DFT results

Formula & Space group & System & Theory & Average nearest-neighbor distance ⟨d$_{NN}$⟩ [angstrom] & Vertical distance between the film's topmost and bottommost nuclei [angstrom] & Shortest nearest-neighbor distance [angstrom] \\
\hline
Al$_{2}$GaN$_{3}$(100) slab & I$\bar{4}$m2 & 9.4 Å thick film & hybrid DFT (HSE06) & 1.855 & 7.841 & 1.777 \\
Sn$_{6}$PdBa$_{2}$(10$\bar{1}$0) slab & P$\bar{3}$m1 & 17.8 Å thick film & DFT (r2SCAN) & 2.935 & 16.01 & 2.705 \\